{"compound": "LaScAl2O6", "space_group": "Imm2", "method": "PBE", "direction-averaged hole mass mh (harmonic mean) [m_e]": 1.124}
{"compound": "cubic perovskite CsCdF3", "space_group": "Pm-3m", "system": "-2% biaxial strain in the (001) plane", "method": "r2SCAN", "remark": "doubtful", "direction-averaged hole mass mh (harmonic mean) [m_e]": 1.006}
{"compound": "SrZnPF", "space_group": "P4/nmm", "method": "PBE", "direction-averaged hole mass mh (harmonic mean) [m_e]": 0.442}
{"compound": "strontium calcium tin oxide (SrCaSn₂O₆)", "space_group": "Fm-3m", "method": "PBE", "remark": "doubtful", "direction-averaged hole mass mh (harmonic mean) [m_e]": 1.024}